First-principles data

Within HSE06+D3, BSeCl (Amm2) (+2% uniaxial strain along [010]) is found to have a computed lowest direct bandgap of 2.965 eV, a strain-induced change in total energy of 0.234 meV atom⁻¹ and a longitudinal stress in uniaxial tension (+) or compression (−) of 0.190 GPa.

Within DFT (r2SCAN), HfMnCoGe (F$\bar{4}$3m) is found to have a ρ of 11.41 g/cm3, a mean nearest-neighbour distance of 2.584 angstrom, a cell parameter a of 5.967 angstrom and an avg. NN distance at the Hf site (8 neighbors) of 2.584 angstrom.

NiAlSb (F$\bar{4}$3m) was studied in HISS, where its lowest optical phonon frequency at Γ (imaginary shown as negative) equals 216.4 cm⁻¹.

Within DFT (LDA), BaAu2In (R-3m) is found to have a formation energy of -0.55 eV atom⁻¹.